Computed values

| Formula | Space group | Case | Method | Remark | Isotropic ⁶⁹Ga hyperfine coupling a [MHz] | Axial ⁶⁹Ga hyperfine coupling b (A∥ = a + 2b) [MHz] |
|---|---|---|---|---|---|---|
| wurtzite GaN | P63mc | Ca on Ga's site next to Fe on Ga's site, charge +1, spin 5/2, about Cs symmetry, nucleus: Ga with 4 N at 1.93 to 1.96 Å, 3.21 Å from the atom with the most spin, mean of 2 alike | PBEsol on HSE06 geometries | the ground state is unsure; not a gapped ground state in this method; the isotropic part lacks core polarization | 10.1 | 1.41 |
| monoclinic gallium oxide | - | substitutional Mo on the Ga site (Mo_Ga), charge +2, spin 1/2, on the Ga site with 6 O at a mean 2.00 Å, about Cs symmetry, nucleus: Ga with 6 O at 1.91 to 2.11 Å, 3.14 Å from the atom with the most spin, mean of 2 alike | r²SCAN on HSE06 geometries | the isotropic part lacks core polarization; in a test radical the isotropic part was over 25% off the all-electron value | 165 | 3.52 |